Zn4TeSe2S (I-42m); DFT (r2SCAN); lattice thermal conductivity in its best direction at 300 K by the Boltzmann equation in r2SCAN 12.89 W/(m K)
In3AsSe2S (Pmn21); r2SCAN+rVV10; bulk modulus 31 GPa
alpha-WC; phonons alone in r2SCAN, at 300 K; mean free path of electrons at 300 K in r2SCAN 25.0 nm
CaPr2Cu4P4 (P-3m1); DFT (r2SCAN) (remark: 4f moments left out); magnetic moment 0.00 μB/atom
V3CAs (Cmcm); DFT-PBEsol; shear modulus 86 GPa; Young's modulus 226 GPa
Al2CO (R-3m); DFT (r2SCAN); shear modulus 137 GPa; Young's modulus 335 GPa
Mg3Sb2 (P-3m1), temperature: 300; Boltzmann equation in r2SCAN+rVV10; mean lattice thermal conductivity at 300 K by the Boltzmann equation in r2SCAN 1.57 W/(m K); lattice thermal conductivity in its worst direction at 300 K by the Boltzmann equation in r2SCAN 1.55 W/(m K); ratio of the best direction's lattice thermal conductivity to the worst's at 300 K by the Boltzmann equation in r2SCAN 1.03; mean width of the phonons, as a share of their frequency, at 300 K by the Boltzmann equation in r2SCAN 6.02 %; share of the lattice thermal conductivity that is tunnelling between modes at 300 K by the Boltzmann equation in r2SCAN 8.66 % [observed: thermal conductivity = 1.4 W/(m K) (300 K, lattice part, undoped p-type, approximate)]
Ca2MgAl2Si3O12 (P-1); DFT (r2SCAN); shear modulus 80 GPa; Young's modulus 200 GPa
DyZrSn (I4/mmm); DFT (r2SCAN); formation energy -0.67 eV/atom
Zr2ON2 (C2/m); r2SCAN+rVV10; formation energy -2.42 eV/atom
wolframite-type InNbO4; TASK; calculated excess of the least direct gap over the band gap in TASK 0.07 eV
CuHg2BSe4 (I-4); r2SCAN+rVV10; volume 22.1 Å³/atom
Si2Te (Cmcm); Boltzmann equation in r2SCAN+rVV10 (remark: without scattering by electrons); ratio of the best direction's lattice thermal conductivity to the worst's at 300 K by the Boltzmann equation in r2SCAN 20.02; lattice thermal conductivity in r2SCAN with dispersion forces at 300 K in the worst direction 1.27 W/(m K); mean lattice thermal conductivity at 300 K by the Boltzmann equation in r2SCAN 14.69 W/(m K)
Ca2(O2)F2 (C2/m); DFT (r2SCAN); volume 13.1 Å³/atom
ScNiSi (Pnma); DFT (r2SCAN); London penetration depth without defects in r2SCAN, with any correction for spin-orbit coupling 68 nm; coherence length without defects in r2SCAN, with any correction for spin-orbit coupling 2712 nm; product of λ and the phonons' mean square energy in r2SCAN, with any correction for spin-orbit coupling 202 meV²; logarithmic mean energy of the phonons that couple 19.9 meV
HgP2 (P63/mmc); r2SCAN+rVV10; volume 22.5 Å³/atom
BaMgTe2(001) (Pnma); r2SCAN+rVV10; surface energy 0.50 J/m2
MgTeO4 (P21/c); DFT (r2SCAN); formation energy -1.77 eV/atom
Ca3Al2Ge2 (Immm); r2SCAN, from the Fermi surface; mean plasma frequency 2.61 eV
LuCuGe (P-6m2); DFT (r2SCAN); volume 17.9 Å³/atom
NaSbP2S6 (P21); hybrid DFT (HSE06); calculated band gap 2.97 eV
Li2NiGa (F-43m), compare: mixture; LDA against the same mixture relaxed again; energy in LDA above the mixture of its competing phases -6 meV per atom
Zn2OSe (I-42d); DFT (r2SCAN); volume 16.4 Å³/atom
ScNi4As2 (P42/mnm); phonons alone in r2SCAN, at 300 K; mean free path of electrons at 300 K in r2SCAN, with any correction for spin-orbit coupling 5.3 nm; phonon-limited resistivity at 300 K in r2SCAN, with any correction for spin-orbit coupling 36.06 μΩ cm
Cd2Si2AsP3 (C2); r2SCAN+rVV10; density 4.30 g/cm³; energy above competing phases 3 meV/atom; cohesive energy 3.50 eV/atom
InGaBi2(112) (P-4m2); DFT-PBEsol; work function 4.05 eV
Ta (Im-3m), (110) surface; DFT (r2SCAN); work function 4.85 eV [observed: work function = 4.8 eV (single crystal, (110) face, linear temperature fit extrapolated to 0 K, thermionic emission)]
CaMo2O4 (I-4m2); r2SCANh; magnetic moment 0.00 μB/atom
Sr4Ga2O7 (P21/c); MPB, on r2SCAN with the gap of HSE06; shortest wavelength at which a waveguide's dispersion is anomalous 656 nm
rocksalt TiN; DFT (r2SCAN); resistivity at 300 K of a square wire 8 nm wide in r2SCAN, with any correction for spin-orbit coupling 21.1 μΩ cm; Drude lifetime of the electrons at 300 K in r2SCAN, with any correction for spin-orbit coupling 4.8 fs; phonon-limited resistivity at 77 K by Ziman's formula in r2SCAN, with any correction for spin-orbit coupling 1.19 μΩ cm; plasma energy in r2SCAN, with any correction for spin-orbit coupling 7.86 eV; rise of the phonon-limited resistivity with temperature at 300 K in r2SCAN, with any correction for spin-orbit coupling 0.435 % per K; ratio of the highest to the lowest resistivity by direction 1.00
Mg2ZnS3 (Cmc21), temperature: 300; Boltzmann equation in r2SCAN+rVV10; mean lattice thermal conductivity at 300 K by the Boltzmann equation in r2SCAN 13.89 W/(m K); lattice thermal conductivity in its worst direction at 300 K by the Boltzmann equation in r2SCAN 12.62 W/(m K); ratio of the best direction's lattice thermal conductivity to the worst's at 300 K by the Boltzmann equation in r2SCAN 1.23; mean width of the phonons, as a share of their frequency, at 300 K by the Boltzmann equation in r2SCAN 0.90 %; share of the lattice thermal conductivity that is tunnelling between modes at 300 K by the Boltzmann equation in r2SCAN 1.00 %
MgGa2Se2S2 (R-3m); r2SCAN+rVV10; volume 22.5 Å³/atom